LAK on r2SCAN geometries predicts that an O atom (bonded to 3 In and 1 Zn; 3.50 Å from the defect) at interstitial H (charge +1; as a hydroxyl; nearest metals In at 2.4 Å, In at 2.7 Å, In at 2.8 Å, In at 2.9 Å and In at 3.3 Å) in amorphous In-Zn oxide (In:Zn = 2:1) (remark: such values missed their lab check; a learned potential made the glass) has a ¹⁷O QCC (C_Q) of -0.83 MHz. r²SCAN predicts that an O atom (bonded to 1 In, 1 Ga and 2 Zn; 3.28 Å from the defect) at an O vacancy (charge +2; the missing O was bonded to 1 Ga and 2 Zn; nearest metals Zn at 2.1 Å, Zn at 3.1 Å, Zn at 3.3 Å, Zn at 3.4 Å and In at 3.4 Å) in amorphous InGaZnO4 of low density (5.24 g/cm³) (remark: such values missed their lab check; a learned potential made the glass; includes a lasting rearrangement of the glass) has a ¹⁷O QCC (C_Q) of 1.16 MHz and an asymmetry ηQ of the quadrupole coupling tensor of 0.30. r²SCAN gives an O atom (bonded to 2 In, 1 Ga and 1 Zn; 3.16 Å from the defect) at interstitial H (charge -1; as a hydroxyl; nearest metals Zn at 2.5 Å, Ga at 2.5 Å, Zn at 2.5 Å, In at 2.6 Å and In at 2.8 Å) in a-InGaZnO (In:Ga:Zn = 3:1:1) (remark: such values missed their lab check; a learned potential made the glass; it may ionize in a larger cell; metals trap two of the electrons, and in HSE06 such forms are almost never as stable as charge +1; includes a lasting rearrangement of the glass) a ¹⁷O QCC (C_Q) of 1.55 MHz and an asymmetry ηQ of the quadrupole coupling tensor of 0.41. HSE06 on r2SCAN geometries predicts that an O atom (bonded to 3 In and 1 Ga at 1.90 to 2.29 Å) in a-InGaZnO (In:Ga:Zn = 2:2:1) (pristine, quenched model 3) (remark: such values missed their lab check; a learned potential made the glass) has a ¹⁷O QCC (C_Q) of -1.50 MHz. HSE06 on r2SCAN geometries gives an O atom (bonded to 3 Ga; 3.75 Å from the defect) at interstitial H (charge +1; as a hydroxyl; nearest metals Ga at 2.3 Å, Ga at 2.4 Å, Ga at 2.5 Å, Ga at 2.8 Å and Ga at 3.4 Å) in amorphous In-Ga oxide (In:Ga = 1:5) (remark: such values missed their lab check; a learned potential made the glass; includes a lasting rearrangement of the glass) a ¹⁷O QCC (C_Q) of 6.31 MHz. HSE06 on r2SCAN geometries gives an O atom (bonded to 1 In and 2 Ga; 2.64 Å from the defect) at an O vacancy holding one H (charge -1; as H on metal; the missing O was bonded to 3 In and 1 Ga; nearest metals In at 2.0 Å, Ga at 2.1 Å, In at 2.2 Å, In at 2.4 Å and Ga at 3.2 Å) in amorphous indium gallium oxide with an atomic In:Ga ratio of 1:1 (remark: such values missed their lab check; a learned potential made the glass; it may ionize in a larger cell; metals trap two of the electrons, and in HSE06 such forms are almost never as stable as charge +1) a ¹⁷O QCC (C_Q) of 5.57 MHz. r²SCAN predicts that an O atom (bonded to 1 In, 2 Ga and 1 Zn; 2.76 Å from the defect) at an O vacancy (charge 0; the missing O was bonded to 1 Ga and 3 Zn; nearest metals Zn at 1.5 Å, Ga at 1.6 Å, Zn at 2.2 Å, Zn at 2.6 Å and Zn at 2.8 Å) in a-InGaZnO (In:Ga:Zn = 1:1:4) (remark: such values missed their lab check; a learned potential made the glass; includes a lasting rearrangement of the glass) has a ¹⁷O QCC (C_Q) of -1.07 MHz and an asymmetry ηQ of the quadrupole coupling tensor of 0.48. r²SCAN predicts that an O atom (bonded to 3 Ga; 3.78 Å from the defect) at interstitial H (charge +1; as a hydroxyl; nearest metals Ga at 2.4 Å, Ga at 2.5 Å, Ga at 3.0 Å, Ga at 3.3 Å and Ga at 3.4 Å) in amorphous Ga2O3 (remark: such values missed their lab check; a learned potential made the glass) has a ¹⁷O QCC (C_Q) of 4.50 MHz and an asymmetry ηQ of the quadrupole coupling tensor of 0.64.